formula & symmetry & theory & total magnetic moment per atom [μB per atom] \\
\hline
Cs$_{2}$TeBrClF$_{4}$ & P$\bar{1}$, #2 & r2SCAN meta-GGA & 0.00 \\
LuCo$_{2}$Si$_{2}$ & I4/mmm, #139 & r2SCAN meta-GGA & 0.00 \\
K$_{3}$Na$_{3}$Bi$_{7}$Te$_{14}$ & P3m1, #156 & r2SCAN+rVV10 & 0.00 \\
MAX-phase Ti$_{2}$GaN & - & r2SCAN meta-GGA & 0.00 \\
Ni$_{2}$NbBO$_{6}$ & Pnma, #62 & r2SCAN+U & 0.00 \\
Fe$_{5}$Co$_{2}$Pd$_{5}$ & P4/mmm, #123 & r2SCAN meta-GGA & 1.74 \\
CuMnO3 & P-1 & r2SCAN+U & 0.40 \\
InAlO3 & Pnma & r2SCAN+rVV10 & 0.00 \\
Hf2TaO2N3 & Cmcm & r2SCAN meta-GGA & 0.00 \\
Sr$_{7}$Ag$_{7}$CuHg(AsO$_{4}$)$_{8}$ & Cm, #8 & r2SCANh & 0.00 \\
IrPt$_{4}$Cu$_{7}$Au$_{2}$Ga$_{2}$ & P2/m, #10 & r2SCAN meta-GGA & 0.00 \\
ZnSe & Pm-3n & r2SCAN+rVV10 & 0.00 \\